Simulation summary

- Ru2TiTa(110) in P4/mmm, 4.3 Å thick film: PET-OMat-S (machine-learned potential) surface energy per unit area 2.2 J/m^2
- CoCuYP2(100) in I-4m2, 5.8 Å thick film: MACE-MPA-0 (machine-learned potential) surface energy per unit area 1.4 J/m^2
- orthorhombic platinum silicide(010) in Pnma, 5.4 Å thick film: PET-OMAD-S (machine-learned potential) surface energy per unit area 1.7 J/m^2
- CaF2-type nickel disilicide(111), 9.3 Å thick film: DFT-PBE (remark: doubtful: it includes the strain energy of another functional's geometry) surface energy per unit area 1.0 J/m^2